Simulation summary

## Im-3m Li(110) on P4/mmm SrNb4O6(001)
r2SCAN+rVV10 results
work per unit area to separate the interface into two free surfaces: 1.71 J m-2
minimum interfacial distance: 1.87 Å
work function difference (Li minus SrNb₄O₆): 0.257 eV

## WP₂(010) deposited on TaB₂(10-11)
r2SCAN+rVV10 results
work per unit area to separate the interface into two free surfaces: 1.43 J m-2
minimum interfacial distance: 1.94 Å
work function difference (WP₂ minus TaB₂): 0.569 eV